DFT results

Crystal; Symmetry; System; Method; Result
Sn2Si4C5Ge; P3m1, No. 156; (0001) biaxial strain, ε = -1%; rev-vdW-DF2; "unit cell dimension a 3.136 angstrom; lattice parameter c 19.35 angstrom; ρ_calc 4.862 g cm⁻³; mean NN distance 1.993 angstrom; shortest Si nearest-neighbour distance 1.881 angstrom; maximum first-shell bond length around silicon 1.920 angstrom"
Li7TaO6; R3; +1.5% biaxial strain in the (0001) plane; PBE; "unit cell dimension a 5.656 angstrom; lattice parameter c 14.56 angstrom; ρ_calc 4.019 g cm⁻³; mean NN distance 1.956 angstrom; shortest Ta nearest-neighbour distance 1.999 angstrom; maximum first-shell bond length around tantalum 2.054 angstrom"
ZrTaW2Si8; C222; -; PBEsol; "unit cell dimension a 8.410 angstrom; b lattice parameter 8.613 angstrom; lattice parameter c 4.737 angstrom; ρ_calc 8.368 g cm⁻³; mean NN distance 2.527 angstrom; shortest Ta nearest-neighbour distance 2.565 angstrom"
GaCr3B4; Pmmm, No. 47; (001) biaxial strain, ε = +1.2%; PBEsol; "unit cell dimension a 2.950 angstrom; b lattice parameter 2.963 angstrom; lattice parameter c 7.988 angstrom; ρ_calc 6.396 g cm⁻³; mean NN distance 1.955 angstrom; strain along the (001) plane normal -0.836 %"
NbFeMn2O6; R3, No. 146; -; PBE+U; "unit cell dimension a 5.322 angstrom; lattice parameter c 14.18 angstrom"
GeSi2O6; C2, No. 5; (001) biaxial strain, ε = +1.6%; PBE; "unit cell dimension a 8.948 angstrom; b lattice parameter 5.085 angstrom; lattice parameter c 5.541 angstrom; ρ_calc 2.962 g cm⁻³; mean NN distance 1.645 angstrom; shortest Ge nearest-neighbour distance 1.753 angstrom"
Ti3Mo3Co7; R3m; +0.75% biaxial strain in the (11-20) plane; r²SCAN; "unit cell dimension a 4.722 angstrom; lattice parameter c 25.59 angstrom; ρ_calc 8.562 g cm⁻³; mean NN distance 2.462 angstrom; shortest Ti nearest-neighbour distance 2.544 angstrom; maximum first-shell bond length around titanium 2.889 angstrom"
Zr3HfSe8; C2/m, No. 12; +2.4% [100] uniaxial strain; r²SCAN; "unit cell dimension a 16.66 angstrom; b lattice parameter 3.839 angstrom; lattice parameter c 12.27 angstrom; ρ_calc 5.661 g cm⁻³; mean NN distance 2.680 angstrom; shortest Zr nearest-neighbour distance 2.669 angstrom"
Sn2TiZrS8; C2/m, No. 12; (001) biaxial strain, ε = -1.2%; r²SCAN; "unit cell dimension a 12.35 angstrom; b lattice parameter 7.248 angstrom; lattice parameter c 7.182 angstrom; ρ_calc 3.892 g cm⁻³; mean NN distance 2.493 angstrom; shortest Sn nearest-neighbour distance 2.534 angstrom"
NdNi2GeC; Cmcm; -; PBE; "unit cell dimension a 3.882 angstrom; b lattice parameter 11.03 angstrom; lattice parameter c 6.884 angstrom"
Sc3BePS4; P-43m, No. 215; -; PBE; "unit cell dimension a 5.618 angstrom; ρ_calc 2.838 g cm⁻³; mean NN distance 2.302 angstrom"
Mg3EuRb4F12; R-3m, No. 166; -; PBE+U; "unit cell dimension a 6.205 angstrom; lattice parameter c 31.32 angstrom"